Formula	Space group	Case	Theory	Remark	Result
MnVP	P4/nmm	(110) biaxial strain, ε = +2%	MACE-MPA-0 (machine-learned potential)	-	strain energy Es 12.49 meV/atom; average in-plane stress (tensile positive) 8.095 GPa
LuYSi2O7	C2	(001) in-plane biaxial strain of -2.25%, no out-of-plane cell relaxation	MACE-MPA-0+D3(BJ) (machine-learned potential)	-	strain energy Es 14.09 meV/atom; average in-plane stress (tensile positive) -8.143 GPa
Cu3AgTi4	Amm2	(001) in-plane biaxial strain of +2%, no out-of-plane cell relaxation	PET-MAD-S 1.6 (machine-learned potential)	-	strain energy Es 9.632 meV/atom; average in-plane stress (tensile positive) 5.022 GPa
In4PAsSb2	I-4	(001) biaxial strain, ε = +0.75%	PET-OMat-S (machine-learned potential)	-	strain energy Es 0.674 meV/atom; average in-plane stress (tensile positive) 0.451 GPa
MoWSe4	P-6m2	(0001) biaxial strain, ε = +0.75%	GFN1-xTB (tight binding)	-	strain energy Es 1.226 meV/atom; average in-plane stress (tensile positive) 1.320 GPa
Al4AgNi3	Cmmm	(001) biaxial strain, ε = -1.5%	CHGNet 0.3.0 (machine-learned potential)	-	strain energy Es 1.862 meV/atom; average in-plane stress (tensile positive) -1.158 GPa
CeBaNCl3	Ima2	(001) biaxial strain, ε = +1.2%	DFT (PBE)	-	strain energy Es 1.147 meV/atom; average in-plane stress (tensile positive) 0.677 GPa
HgGaAlO4	R3m	+4.5% shear strain between [11-20] and [0001]	DFT (PBEsol)	doubtful: the cells may differ in a second way, such as a distortion that only some of them made, so their differences needn't come from the stated change	strain energy Es 1.384 meV/atom; shear stress 1.637 GPa
Fe2MnSi	R-3m	(11-20) biaxial strain, ε = +0.75%	MACE-MPA-0 (machine-learned potential)	-	strain energy Es 1.493 meV/atom; average in-plane stress (tensile positive) 2.895 GPa
lithium metagermanate	Cmc2_1	(010) in-plane biaxial strain of +1%, no out-of-plane cell relaxation	DFT (PBE)	-	strain energy Es 1.129 meV/atom; average in-plane stress (tensile positive) 1.607 GPa
SnGeO4	P-42_1m	applied [001]–[110] shear of +1.5%	rigid-ion Morse (force field)	-	strain energy Es 1.049 meV/atom; shear stress 2.103 GPa
NbTa2Si6	C222	uniaxial strain ∥ [010]: +2.4%, transverse dimensions constant	PET-MAD-S 1.6 (machine-learned potential)	-	strain energy Es 7.900 meV/atom; axial stress under uniaxial loading (tensile positive) 7.211 GPa
wurtzite zinc monoselenide	P6_3mc	(0001) biaxial strain, ε = +1%	PET-MAD-S 1.6 (machine-learned potential)	-	strain energy Es 1.718 meV/atom; average in-plane stress (tensile positive) 1.195 GPa
4H-germanium	P6_3/mmc	(10-10) biaxial strain, ε = +0.75%	DFT (PBEsol)	-	strain energy Es 1.224 meV/atom; average in-plane stress (tensile positive) 1.140 GPa
MgAgAs-type SnAuSc	-	uniaxial strain ∥ [001]: +3%, transverse dimensions constant	DFT (PBEsol)	-	strain energy Es 8.746 meV/atom; axial stress under uniaxial loading (tensile positive) 4.095 GPa
anatase titanium(IV) oxide	I4_1/amd	(001) biaxial strain, ε = +2%	DFT (PBEsol)	-	strain energy Es 7.941 meV/atom; average in-plane stress (tensile positive) 5.871 GPa
Li4NbO4	I4/m	+1.5% biaxial strain in the (001) plane	DFT (PBEsol)	-	strain energy Es 2.005 meV/atom; average in-plane stress (tensile positive) 2.122 GPa
GaInAsSb	Pmm2	(010) biaxial strain, ε = -0.75%	PET-OMat-S (machine-learned potential)	-	strain energy Es 1.038 meV/atom; average in-plane stress (tensile positive) -0.741 GPa
CuAu-ordered AlGaN2	P-4m2	uniaxial strain ∥ [001]: +3%, transverse dimensions constant	revTPSS	-	strain energy Es 7.797 meV/atom; axial stress under uniaxial loading (tensile positive) 7.996 GPa
Ti2CaSrO6	I-42m	(001) biaxial strain, ε = +0.8%	rigid-ion Morse (force field)	-	strain energy Es 1.161 meV/atom; average in-plane stress (tensile positive) 1.977 GPa
Ti3YBa2O8	P4/mmm	applied [001]–[100] shear of +3%	PET-OMAD-S (machine-learned potential)	-	strain energy Es 3.402 meV/atom; shear stress 2.893 GPa
Nb4AlN5	C2/m	-3% biaxial strain in the (100) plane	DFT (PBE)	doubtful	strain energy Es 23.23 meV/atom
IrFeP	Amm2	(001) biaxial strain, ε = -1%	PET-OMat-S (machine-learned potential)	-	strain energy Es 1.815 meV/atom; average in-plane stress (tensile positive) -2.301 GPa
Pt2VSi3	Pmc2_1	(001) biaxial strain, ε = +3%	MACE-MPA-0 (machine-learned potential)	-	strain energy Es 22.57 meV/atom; average in-plane stress (tensile positive) 7.835 GPa
AlIn3Sc3N7	Cm	(001) biaxial strain, ε = +3%	MACE-MPA-0 (machine-learned potential)	-	strain energy Es 24.37 meV/atom; average in-plane stress (tensile positive) 10.11 GPa
Zn2SnGeO6	R3	+0.75% biaxial strain in the (0001) plane	rigid-ion Morse (force field)	-	strain energy Es 1.486 meV/atom; average in-plane stress (tensile positive) 3.015 GPa
Ti2SiTe6	C2/m	(001) biaxial strain, ε = -2%	rev-vdW-DF2	doubtful	strain energy Es 7.384 meV/atom
AgAlTe2	Pm	+3% uniaxial strain along [100], other dimensions held	DFT (PBEsol)	-	strain energy Es 4.701 meV/atom; axial stress under uniaxial loading (tensile positive) 1.734 GPa
Br2Cl3F3	Cm	[010] axis strained uniaxially by -1.2%	PET-MAD-S 1.6+D3(BJ) (machine-learned potential)	-	strain energy Es 0.181 meV/atom; axial stress under uniaxial loading (tensile positive) -0.233 GPa
Cd3MgTe4	Cm	(010) in-plane biaxial strain of +2.4%, no out-of-plane cell relaxation	PET-OMat-S (machine-learned potential)	-	strain energy Es 9.428 meV/atom; average in-plane stress (tensile positive) 1.686 GPa
Si4GeSn3	Cmm2	-0.8% biaxial strain in the (001) plane	GFN1-xTB (tight binding)	-	strain energy Es -16.44 meV/atom; average in-plane stress (tensile positive) 1.459 GPa
SnOS	P2_13	[110] axis strained uniaxially by +1%	r2SCAN meta-GGA	doubtful: it includes the strain energy of another functional's geometry	strain energy Es 0.833 meV/atom